With r2SCAN, we obtain for tetragonal LiCoAs (space group P4/nmm) a density of states within about 0.2 eV of the Fermi energy of 0.666 states/eV per atom.
Calculations on the (1 1 0) face of cubic double perovskite Ba2CaOsO6 (11.9 Å thick) with revPBE yield a density of states within about 0.2 eV of the Fermi energy of 0.299 states/eV per atom, a spin polarisation of the electronic states near the Fermi level of 88.76 % and a highest spin magnetic moment among all atomic sites of 1.512 μ_B.
Calculations on the (11-20) face of WC-type TaN (8.8 Å thick) with PBEsol yield a density of states within about 0.2 eV of the Fermi energy of 0.505 states/eV per atom.
With LDA, we obtain for the (1 0 0) face of tetragonal SnSi4C3Ge2 (space group I-4m2) (6.9 Å thick) a density of states within about 0.2 eV of the Fermi energy of 0.227 states/eV per atom.
With r2SCAN, we obtain for the (1 1 0) face of orthorhombic Fe2CoNi (space group Pmmm) (8.1 Å thick) a density of states within about 0.2 eV of the Fermi energy of 0.947 states/eV per atom, a spin polarisation of the electronic states near the Fermi level of -71.37 % and a highest spin magnetic moment among all atomic sites of 2.992 μ_B.
With PBEsol, we obtain for a (100) film of ordered NiGe0.5Si0.5 (ca. 9 Å thick, outermost germanium exchanged for vanadium) a density of states within about 0.2 eV of the Fermi energy of 0.719 states/eV per atom, a spin polarisation of the electronic states near the Fermi level of 45.80 % and a highest spin magnetic moment among all atomic sites of 1.540 μ_B.
Calculations on the (11-20) face of hexagonal NbC (space group P63/mmc) (4.7 Å thick) with PBEsol yield a density of states within about 0.2 eV of the Fermi energy of 0.507 states/eV per atom.
With PBEsol, we obtain for the (1 0 0) face of tetragonal InBi (space group P4/nmm) (9.7 Å thick) (remark: doubtful) a density of states within about 0.2 eV of the Fermi energy of 0.386 states/eV per atom.
Calculations on a sheet of rhombohedral AuBiAsCl (space group R3m) (4-layer) with PBE+D3(BJ) yield a density of states within about 0.2 eV of the Fermi energy of 0.632 states/eV per atom.
Calculations on a (101) film of WSi2 (ca. 9 Å thick, outermost silicon exchanged for arsenic) with r2SCAN yield a density of states within about 0.2 eV of the Fermi energy of 0.240 states/eV per atom.
With WC, we obtain for the (0001) surface of hcp Ag (space group P63/mmc) (9.5 Å film) a density of states within about 0.2 eV of the Fermi energy of 0.306 states/eV per atom.
Calculations on a sheet of tetragonal LaI2 (space group I4/mmm) (3-layer) with revPBE yield a density of states within about 0.2 eV of the Fermi energy of 0.321 states/eV per atom.